Formula & Symmetry & Case & Functional & Result \\
\hline
V$_{2}$TiO$_{7}$ & R-3 & - & a learned potential, harmonic, on a structure that the potential relaxed and DFT didn't & lowest zone-center optical phonon frequency (MLIP, imaginary shown as negative) -68 1/cm; highest zone-centre mode wavenumber from an ML force field neglecting LO/TO splitting 1071 1/cm; imaginary soft-mode frequency from an ML potential (most negative value, 0 if none) -68 1/cm; maximum phonon frequency (machine-learning potential) 1071 1/cm \\
Ir$_{2}$Ba$_{3}$O$_{9}$ & P6$_{3}$/mmc & - & a learned potential, harmonic, on a structure that the potential relaxed and DFT didn't & lowest zone-center optical phonon frequency (MLIP, imaginary shown as negative) 48 1/cm; highest zone-centre mode wavenumber from an ML force field neglecting LO/TO splitting 765 1/cm; minimum phonon frequency over cell-doubling q-points with a machine-learned interatomic potential (negative values denote imaginary frequencies) 24 1/cm; imaginary soft-mode frequency from an ML potential (most negative value, 0 if none) 0 1/cm; maximum phonon frequency (machine-learning potential) 765 1/cm; mean phonon frequency ⟨ω⟩ (MLIP) 314 1/cm \\
La2YGa3O9 & P3c1 & - & a learned potential, harmonic, on a structure that the potential relaxed and DFT didn't & lowest zone-center optical phonon frequency (MLIP, imaginary shown as negative) -35 1/cm; highest zone-centre mode wavenumber from an ML force field neglecting LO/TO splitting 750 1/cm; minimum phonon frequency over cell-doubling q-points with a machine-learned interatomic potential (negative values denote imaginary frequencies) 16 1/cm; imaginary soft-mode frequency from an ML potential (most negative value, 0 if none) -35 1/cm; maximum phonon frequency (machine-learning potential) 750 1/cm \\
pseudobrookite-type dialuminium titanium pentaoxide & - & - & a learned potential, harmonic, on a structure that the potential relaxed and DFT didn't & lowest zone-center optical phonon frequency (MLIP, imaginary shown as negative) 171 1/cm; highest zone-centre mode wavenumber from an ML force field neglecting LO/TO splitting 920 1/cm; minimum phonon frequency over cell-doubling q-points with a machine-learned interatomic potential (negative values denote imaginary frequencies) 91 1/cm; imaginary soft-mode frequency from an ML potential (most negative value, 0 if none) 0 1/cm; maximum phonon frequency (machine-learning potential) 1007 1/cm; mean phonon frequency ⟨ω⟩ (MLIP) 466 1/cm \\
gold & Fm-3m & - & a learned potential, harmonic, on a structure that the potential relaxed and DFT didn't & lowest zone-center optical phonon frequency (MLIP, imaginary shown as negative) 45 1/cm; highest zone-centre mode wavenumber from an ML force field neglecting LO/TO splitting 150 1/cm; minimum phonon frequency over cell-doubling q-points with a machine-learned interatomic potential (negative values denote imaginary frequencies) 28 1/cm; imaginary soft-mode frequency from an ML potential (most negative value, 0 if none) 0 1/cm; maximum phonon frequency (machine-learning potential) 163 1/cm; mean phonon frequency ⟨ω⟩ (MLIP) 97 1/cm \\
CuTa$_{5}$Ge$_{3}$ & P6$_{3}$/mcm & element: Ge & a learned potential, harmonic, on a structure that the potential relaxed and DFT didn't & lowest zone-center optical phonon frequency (MLIP, imaginary shown as negative) 68 1/cm; highest zone-centre mode wavenumber from an ML force field neglecting LO/TO splitting 255 1/cm; minimum phonon frequency over cell-doubling q-points with a machine-learned interatomic potential (negative values denote imaginary frequencies) 52 1/cm; imaginary soft-mode frequency from an ML potential (most negative value, 0 if none) 0 1/cm; maximum phonon frequency (machine-learning potential) 259 1/cm; mean phonon frequency ⟨ω⟩ (MLIP) 162 1/cm \\
CaB2O4 & P63 & - & a learned potential, harmonic, on a structure that the potential relaxed and DFT didn't & lowest zone-center optical phonon frequency (MLIP, imaginary shown as negative) 75 1/cm; highest zone-centre mode wavenumber from an ML force field neglecting LO/TO splitting 1285 1/cm; minimum phonon frequency over cell-doubling q-points with a machine-learned interatomic potential (negative values denote imaginary frequencies) 75 1/cm; imaginary soft-mode frequency from an ML potential (most negative value, 0 if none) 0 1/cm; maximum phonon frequency (machine-learning potential) 1363 1/cm; mean phonon frequency ⟨ω⟩ (MLIP) 605 1/cm \\
GaBiO$_{3}$ & Cm & - & a learned potential, harmonic, on a structure that the potential relaxed and DFT didn't & lowest zone-center optical phonon frequency (MLIP, imaginary shown as negative) 109 1/cm; highest zone-centre mode wavenumber from an ML force field neglecting LO/TO splitting 665 1/cm; minimum phonon frequency over cell-doubling q-points with a machine-learned interatomic potential (negative values denote imaginary frequencies) -23 1/cm; imaginary soft-mode frequency from an ML potential (most negative value, 0 if none) -23 1/cm; maximum phonon frequency (machine-learning potential) 744 1/cm \\